Calculated properties

compound & space group & method & remark & energy of mixing from Pb and Zn in the Fm-3m structure [meV/atom] \\
\hline
tetragonal ZnPb & P4/mmm, no. 123 & r2SCAN & doubtful: it includes the strain energy of another functional's geometry & 216.2 \\